Simulation summary

Q: What does rev-vdW-DF2 give for atomic O adlayer on Ni(111) (surface cell area 0.85 nm²) (remark: not checked against measurements; the surface itself rearranges)?
A: The average formation energy per adsorbate at a coverage of 14.2 nm⁻², relative to gas-phase O$_{2}$ is -1.61 eV.